Computed values

Calculations on Si2TeSe [R-3m] with r²SCAN yield a G-modulus of 51.5 GPa and a tensile modulus of 120 GPa. Calculations on CsYBeTe3 [No. 63] with DD-r²SCANH with spin-orbit coupling yield an Eg^dir − Eg (DD-r2SCANH) of 0.13 eV. Calculations on AsTe [No. 225] with a learned potential, at 300 K with vibrations, on a structure that the potential relaxed and DFT didn't yield a V(300 K) from an ML potential including phonons of 25.49 Å³ per atom. Calculations on D03-ordered triiron aluminide with OFR2 yield a volume per atom of 12 Å³ per atom. Calculations on RbSrCl3 [No. 148] with r²SCAN+rVV10 yield a bulk modulus of 18 GPa. Calculations on Cu2SiSe3 [No. 9] with AMSET (on r²SCAN's bands) yield an electron drift mobility in the PV cell of 1402.2 cm² V⁻¹ s⁻¹ and a hole mobility μp in the solar cell of 142.6 cm² V⁻¹ s⁻¹. Calculations on the (001) surface of MgZr2O5 [C2/c] with r²SCAN yield a surface energy σ of 1.2 J m-2. Calculations on ordered MgTe0.5Se0.5 [No. 115] with diffusion Monte Carlo on cohesion (with LDA's fixed nodes, against r²SCAN) yield a ΔE_coh (DMC − DFT) of 0.00 eV per atom. With r²SCAN, we obtain for Ca2Zn7Al [P-4m2] a net spin moment of 0.0 μB per atom. With r²SCAN+rVV10, we obtain for La4AuTe3 [No. 65] (remark: the magnetic order is undecided) a maximum local magnetic moment of 0.06 μ_B, a magnetization of 0.03 T, an absolute value of the spin polarization at EF of 21 % and a magnetic energy difference ΔE = E_other − EFM (lowest-energy other order) of 1 meV per magnetic atom. Calculations on LiBa2Fe2N3 [No. 15] with PBEsol+DMFT at 600 K yield a magnetic-ion contribution to the states at the poorer edge of the DMFT gap (0 if there is no gap or a wide band sets it) of 0.00 %. Calculations on NiCuAl (1 3 1) [No. 63] (nonmagnetic calculation) with r²SCAN yield a workfunction of 4.9 eV.